DFT results

chd adsorbed on Ir(111) precovered with 2.5 Me-amd per nm², 1.61 nm² cell, Me-amd: N,N'-dimethylacetamidinate, chd: 1,3-cyclohexadiene by r²SCAN+rVV10//rev-vdW-DF2 (remark: the same calculation in rev-vdW-DF2 missed its lab check on clean surfaces) => energy of adsorption (negative = exothermic) -2.09 eV
α-cristobalite SiO2(101) with 4.9 NH2 per nm², etch step (*O)3SiF + HF(g) + NH3(g) → (*O)2SiF2 + *OH + NH3(g) (HF breaking the Si-O back bond, with NH3 as the proton's relay), 1.63 nm² cell by rev-vdW-DF2//r²SCAN+rVV10 (remark: not checked against measurements; the surface is metastable, as it has a lower form) => E(slab with both reactants co-adsorbed) − E(slab) − ΣE(isolated molecules) -1.20 eV, overall reaction energy (isolated reactants to isolated products) 0.09 eV, reaction energy from separated reactants to separated products at the most favorable site found -0.42 eV, energy change on forming the adsorbed products from the separated reactants -0.30 eV
Si–O bond cleavage of Si(CH2Cl)(CH3)2–OSiH3 by HF together with H3O⁺ in aqueous solution (cluster model of a silylated oxide or low-k dielectric film), 3 additional explicit water molecules, 1 M preassociated etchant, direct pathway without adduct formation by B3LYP-D4/C-PCM (remark: this method missed its lab check) => free energy difference at 25 °C between the two points that fix the ωB97M-V barrier (upper minus lower) 95.4 kJ mol⁻¹
reaction Al(CH3)2Cl* → Al(CH3)Cl* + CH3* on Al-terminated γ-TiAl(110) precovered with 7.3 Br per nm², supercell area of 1.37 nm² by harmonic transition-state theory on r²SCAN+rVV10//rev-vdW-DF2 (remark: the same calculation in rev-vdW-DF2 missed its lab check on clean surfaces' barriers; the surface itself rearranges; the layer has a lower arrangement that the search missed; the barrier may be too high, as the path starts above the reactants' lowest state; may include a further rebuilding of the surface; the slab's lower magnetic state isn't used; may be too fast, as any rise to the separated fragments isn't counted) => log10(k_f/s⁻¹) at 200 °C 3.2, log10(k_f/s⁻¹) at 300 °C 4.6, log10(k_f/s⁻¹) at 400 °C 5.6
cubic Mo3Si (trimolybdenum silicide) (Pm-3n, cubic), Cr3Si-type, (001)[010] shear, other stress components relaxed by RPBE => Cauchy shear stress at 1.4% shear strain 1.49 GPa, Cauchy shear stress at 3.5% shear strain 3.74 GPa, Cauchy shear stress at 7% shear strain 7.42 GPa, Cauchy shear stress at 10.5% shear strain 10.9 GPa, Cauchy shear stress at 14% shear strain 14.0 GPa, Cauchy shear stress at 17.5% shear strain 16.5 GPa
amorphous Ga-Zn mixed oxide with a molar Ga-to-Zn ratio of 1:2, O atom (bonded to 2 Ga and 1 Zn; 2.73 Å from the defect) at an O vacancy with one H 2.4 Å away (charge -1; as H on metal; the missing O was bonded to 1 Ga and 3 Zn; the metals nearest to the vacant site are Zn at 1.6 Å, Ga at 1.8 Å, Zn at 2.0 Å, Zn at 2.5 Å and Zn at 3.5 Å) by HSE06 on r²SCAN geometries (remark: such values missed their lab check; a learned potential made the glass; metals trap two of the electrons, and in HSE06 such forms are almost never as stable as charge +1) => NQCC C_Q for ¹⁷O 5.37 MHz
COH adsorbed on Al-terminated Ni2Al3(10-11) by rev-vdW-DF2 => nearest surface Al distance from adsorbate C 2.06 Å, d(C–O) in the adsorbate 1.46 Å, d(O–H) in the adsorbate 0.97 Å
layered hexagonal (held flat) AlN with Mg on 8.33% of the cation sites and Zr on 8.33% of the cation sites, clamped to the wurtzite phase's (0001) plane at -2% biaxial strain, one quasi-random Al40Mg4Zr4N48 cell by DFT-LDA (remark: not checked against measurements) => ΔE relative to the wurtzite film 445.7 meV per formula unit
the reaction Ru(Me-amd)2(CO)2* → Ru(CH3NC(CH3)NCH2)(Me-amd)(CO)2* + H* on Al-terminated RuAl(100) precovered with 2.5 CH3 per nm², 1.61 nm² cell, Me-amd: N,N'-dimethylacetamidinate by harmonic transition-state theory on RPBE//rev-vdW-DF2 (remark: the barrier may be far too high, as the path may not begin at the reactant's lowest pose; may be too fast, as any rise to the separated fragments isn't counted) => log10(k_f/s⁻¹) at 200 °C -2.5, log10(k_f/s⁻¹) at 300 °C 0.4, log10(k_f/s⁻¹) at 400 °C 2.4
ZB indium monophosphide, substitutional technetium on the indium site (Tc_In), total spin moment of 1 μB in the +1 charge state and 0 μB in the 0 charge state by r2SCAN meta-GGA (remark: such values missed their lab check) => PL FWHM (0 K, electron capture, initial charge +1) 0.11 eV, 0 K emission peak width (FWHM) for capture of a VBM hole by the 0 charge state 0.11 eV
H-covered Ge(111) with one adatom bound to each topmost Ge, etch step (*Ge)GeH3 → *GeH + GeH2(g) (GeH2 leaving; once the site has reacted with 2 H2), cell area 1.25 nm² by r²SCAN+rVV10 (remark: may include the relief of strain in an etched pit) => Ge–H distance of the newly created bond at the product geometry 1.53 Å
amorphous In-Ga-Zn oxide (In:Ga:Zn = 2:1:3), O atom (neighbours Zn at 1.83 Å (which has 3 O), Zn at 1.96 Å (4 O), Zn at 2.02 Å (4 O), In at 2.40 Å (6 O); 2.82 Å from the defect) at an O vacancy (charge +2; the missing O was bonded to 1 Ga and 3 Zn; nearest metals Zn at 2.2 Å, Ga at 2.2 Å, Zn at 2.2 Å, Zn at 2.6 Å and Ga at 3.2 Å) by HSE06 ΔSCF on r²SCAN geometries (remark: not checked against measurements; a learned potential made the glass; includes a lasting rearrangement of the glass; without the cell's charged background, about 0.2 eV higher per unit of positive charge) => O 1s BE shift vs. mean O BE of the defect-free film 0.64 eV
a single Ag adatom on Au(111) under 1.5% of biaxial compression by RPBE (remark: the same calculation in r2SCAN+rVV10 missed its lab check on metal adatoms) => atomic adsorption energy with respect to the isolated atom (negative means binding) -1.566 eV
monoclinic zirconium(IV) oxide (P21/c, monoclinic), substitutional chlorine on the oxygen site paired with substitutional nitrogen on the oxygen site (Cl_O–N_O), charge +1, spin 1/2, on the O site with 3 Zr at a mean 2.09 Å and the O site with 3 Zr at a mean 2.09 Å, about C1 symmetry, nucleus: Zr with 5 O at 2.04 to 2.24 Å, 1 N at 2.16 Å and 1 Cl at 2.63 Å, 2.16 Å from the atom with the most spin by PBEsol on HSE06 geometries (remark: this charge is never the stable one) => Voronoi spin population of the atom -0.005 electrons
RhF6 adsorbed on Si-terminated MnP-type RhSi(011) (axes b < a < c) precovered with 20.2 Rh per nm², 1.58 nm² cell by rev-vdW-DF2 (remark: an adsorbed state may be short-lived) => nearest surface Rh distance from adsorbate F 2.05 Å, longest Rh-F bond length in the adsorbate 2.06 Å
hydroxyl-terminated wurtzite ZnO(0001) with bridging OH at a surface density of 5.6 nm⁻², surface O atom (bonded to 2 Zn, and to Sn of the adsorbate; 0.2 Å above the adsorbate-free surface's top heavy atom) beside the adsorbed product of the step O-H* + SnMe(NMe2)3 → O-SnMe(NMe2)2* + HNMe2, surface concentration Γ = 0.92 nm⁻² by r²SCAN ΔSCF on r²SCAN+rVV10 geometries (remark: its lab check passed, but had no case like this; the slab has an unscreened polarization field; the product may have lower forms) => O 1s core-level shift from the substrate line (final-state part only) -0.07 eV